silica (Pna2<sub>1</sub>, orthorhombic), +1.6% [001] uniaxial strain by PBEsol → lowest zone-centre optic mode frequency (negative when imaginary) 85.55 1/cm
ordered CsCl<sub>0.6</sub>Br<sub>0.4</sub> (Cmmm, orthorhombic) by MACE-MPA-0 (machine-learned potential) → lowest zone-centre optic mode frequency (negative when imaginary) 18.55 1/cm
cubic K3Sb (Fm-3m), at 1 GPa by PBE → lowest zone-centre optic mode frequency (negative when imaginary) 66.94 1/cm
sodium yttrium fluoride (R-3m, rhombohedral) by PET-MAD-S 1.6 (machine-learned potential) → lowest zone-centre optic mode frequency (negative when imaginary) 113.4 1/cm
PdPt<sub>3</sub>Si<sub>4</sub> (Pm, monoclinic) by PET-OMAD-S (machine-learned potential) → lowest zone-centre optic mode frequency (negative when imaginary) 34.37 1/cm
VBN2 (P-6m2) by rVV10 (remark: not the ground state) → lowest zone-centre optic mode frequency (negative when imaginary) -286.0 1/cm
TaMo3C4 (Pm-3m) by PBE → lowest zone-centre optic mode frequency (negative when imaginary) -77.37 1/cm
Hg<sub>2</sub>MgN<sub>2</sub> (I4/mcm, tetragonal) by PET-OMat-S (machine-learned potential) → lowest zone-centre optic mode frequency (negative when imaginary) -173.9 1/cm
hcp Rh (P63/mmc), at 3 GPa by PBEsol → lowest zone-centre optic mode frequency (negative when imaginary) 162.1 1/cm
Li6SbBi (R-3m), +1% biaxial strain in the (0001) plane, other dimensions held by PBEsol → lowest zone-centre optic mode frequency (negative when imaginary) 55.36 1/cm
Pt3Te2, sheet, -1% biaxial strain in its plane by PET-OMat-S (machine-learned potential) → lowest zone-centre optic mode frequency (negative when imaginary) 30.40 1/cm
Cd2Zn2S3Se (P3m1) by PBEsol → lowest zone-centre optic mode frequency (negative when imaginary) 26.05 1/cm